With GGA-PBEsol, we obtain for a (110)-oriented surface of magnesium cadmium selenide MgCdSe₂ (I4̄2d) (t_film = 8.5 Å) a valence band maximum below the vacuum level of 6.06 eV.
With MS2, we obtain for a (0001)-oriented surface of Mn-Co compound MnCo₂ (P3̄m1) (t_film = 11.9 Å) (remark: doubtful) a computed bandgap of 0.00 eV.
Calculations on Zr₃SSe₅ (Cm) with PET-OMAD-S+D3(BJ) (machine-learned potential) yield an average volume per atom of 22.3 A^3/atom.
Calculations on BiVP2Br2 (Pm) with PBE+D3(BJ) yield a maximum spin magnetic moment on a single atom of 0.269 Bohr magnetons.
With GGA-PBEsol, we obtain for B substituting for C (site 2 of 3) in NbTi3C4 (Pmmm) (25% B) a mean density of states in a window of roughly ±0.4 eV centred on E_F of 0.193 states/eV per atom.
With PBE+D3(BJ), we obtain for an isolated sheet of titanium vanadium tin sulfide TiVSnS₆ (Cm) (1 ML) a mean density of states in a window of roughly ±0.2 eV centred on E_F of 0.380 states/eV per atom, a spin polarization P close to the Fermi level of 61.52 % and a maximum spin magnetic moment on a single atom of 0.756 Bohr magnetons.
With GGA-PBEsol, we obtain for SnSiO₄ (100) (I4̄) (t_film = 10.5 Å) an average nearest-neighbor distance of 1.701 Å, a film thickness measured between the outermost atomic centers of 7.098 Å and a minimum interatomic distance of 1.618 Å.
Calculations on CuPt-ordered AlGaAs₂ (R3m) with GGA-PBEsol yield a computed largest eigenvalue gap in the neighborhood of the Fermi level of 0.809 eV and a computed energy gap between occupied and unoccupied states of 0.809 eV.
With GGA-PBE, we obtain for Cd substituting for Au (Cd_{Au}) in Au-Cu-Sn compound AuCu₃Sn₄ (C2/m) (1/4 substitution) a mean density of states in a window of roughly ±0.4 eV centred on E_F of 0.351 states/eV per atom.
With GGA-PBEsol, we obtain for In substituting for Zr (In_{Zr}) in cubic manganese hexafluorozirconate (1/4 substitution) a unit-cell parameter a of 8.145 Å, a mean dopant–neighbour distance over the 6 closest atoms of 2.106 Å and a relative variation of the volume per atom of -2.407 %.
With CHGNet 0.3.0 (machine-learned potential), we obtain for a (001)-oriented surface of aluminium tantalate (AlTaO₄) (P2/c) (t_film = 7.3 Å) a surface energy per unit area of 1.12 J m-2.
With GGA-PBE, we obtain for the nickel palladium silicide NiPdSi (Amm2) a mean density of states in a window of roughly ±0.4 eV centred on E_F of 0.269 states/eV per atom.
Calculations on Sc substituting for Y (Sc_{Y}) in yttrium calcium selenide Y₂CaSe₄ (I4₁/amd) (1/8 substitution) with GGA-PBE yield a unit-cell parameter a of 8.469 Å, a c lattice constant of 11.95 Å, a mean dopant–neighbour distance over the 6 closest atoms of 2.760 Å and a relative variation of the volume per atom of -1.401 %.
With GGA-PBE, we obtain for Al on a lattice site (Al_{Sn}) in white tin (tin) (6.25% Al-doped) a unit-cell parameter a of 5.889 Å, a c lattice constant of 3.206 Å, a mean dopant–neighbour distance over the 6 closest atoms of 2.967 Å and a relative variation of the volume per atom of -2.094 %.
Calculations on a neutral O vacancy (next to 2 Al, 1 In and 1 Mn) in MnInAlO4 (Imma) (28-atom cell) with GGA-PBEsol (remark: not the ground state) yield a total spin magnetic moment of the cell of 20 Bohr magnetons and a maximum spin magnetic moment on a single atom of 4.383 Bohr magnetons.
With r²SCAN, we obtain for wurtzite magnesia (101̄0) (P6₃mc) (t_film = 11.4 Å) a computed lowest direct bandgap of 3.624 eV. In experiments on bulk MgO (Fm-3m), the band gap is 7.8 eV (direct).